DFT results

| Crystal | Case | Functional | Remark | Result |
|---|---|---|---|---|
| fully NH-covered TiN(111), with NH on the N sites that continue the bulk lattice | Ti atom (in I3Ti; bonded to 3 I, and to 3 N of the surface) of the adsorbed product of the step N-H* + TiI4 → N-TiI3* + HI, θ = 1.08 nm⁻² | r²SCAN ΔSCF on r²SCAN+rVV10 geometries | its lab check passed, but had no case like this; an idealized termination; its calibration, in a metal, may not carry over; the product may have lower forms; less sure for a transition metal in a compound | Ti 2p3/2 core-level binding energy relative to EF (calibrated against one experimental peak) 455.48 eV |
| (001)-oriented anatase TiO₂ after surface hydroxylation (4.7 × 10¹⁴ terminal OH groups/cm²) | surface Ti atom (bonded to 5 O, and to O of the adsorbate; 1.3 Å below the adsorbate-free surface's top heavy atom) beside the adsorbed product of the step O-TiI3* + H2O → O-TiI2(OH)* + HI (earlier: TiI4 binds at O-H and loses I as HI), θ = 0.78 nm⁻² | r²SCAN ΔSCF on r²SCAN+rVV10 geometries | its lab check passed, but had no case like this; the real surface's full reconstruction is left out; its calibration, in a metal, may not carry over; the product may have lower forms; less sure, as electrons probably drifted into a level that the hole pulls down; less sure for a transition metal in a compound | binding energy Eb of the titanium 2p3/2 level with respect to the vacuum level of the surface without adsorbates (calibrated to one measured line) 463.30 eV |